Simulation summary

r²SCAN predicts that a Ti-on-In substitution in HgInAsSe (space group R3m) (1 of 7 replaced) has a unit-cell parameter a of 4.322 angstrom, a lattice constant c of 21.30 angstrom, an average distance from the dopant site to its 4 nearest neighbors of 2.506 angstrom and a volume change per atom of -1.013 %. r²SCAN predicts that Se substituting for C in Ti3AlC (space group R-3m) (1 in 7) has a unit-cell parameter a of 5.981 angstrom, a lattice constant c of 7.335 angstrom, an average distance from the dopant site to its 6 nearest neighbors of 2.334 angstrom and a volume change per atom of 4.672 %. r²SCAN gives Mg substituting for Cu in CuSbF6 (space group P-31c) (1 in 6) a unit-cell parameter a of 5.150 angstrom, a lattice constant c of 9.694 angstrom, an average distance from the dopant site to its 6 nearest neighbors of 2.014 angstrom and a volume change per atom of -0.901 %. GGA-PBEsol gives MnFe4 (space group R-3m) a unit-cell parameter a of 3.932 angstrom and a lattice constant c of 12.06 angstrom. r²SCAN gives a W-on-Si substitution in epsilon-FeSi-type NiSi (1 of 16 replaced) a unit-cell parameter a of 4.503 angstrom, an average distance from the dopant site to its 7 nearest neighbors of 2.564 angstrom and a volume change per atom of 2.579 %. r²SCAN predicts that Y2Ni4GeAs3 (space group P-4m2) has a unit-cell parameter a of 4.059 angstrom and a lattice constant c of 9.568 angstrom. r²SCAN gives TaNb2Ge6 (space group C222) a unit-cell parameter a of 4.975 angstrom, a b-axis lattice constant of 8.622 angstrom, a lattice constant c of 6.763 angstrom, a mass density of 9.187 g/cm³, an average nearest-neighbour interatomic distance of 2.664 angstrom and an average distance from Ge to its 10 nearest neighbors of 2.792 angstrom. r²SCAN predicts that an Al-on-As substitution in ScPd5As (space group P4/mmm) (1 of 4 replaced) has a unit-cell parameter a of 3.995 angstrom, a lattice constant c of 6.996 angstrom, an average distance from the dopant site to its 8 nearest neighbors of 2.506 angstrom and a volume change per atom of -0.412 %.